We ran DFT-r2SCAN on Sc4Zn3Al (space group R-3m) and found that its shear modulus of elasticity is 51.1 GPa, its E is 127 GPa, its Poisson's ratio σ is 0.24, its density is 4.47 g/cm³, its bulk modulus −V(∂P/∂V) is 81.9 GPa and its universal anisotropy index A^U is 1.7.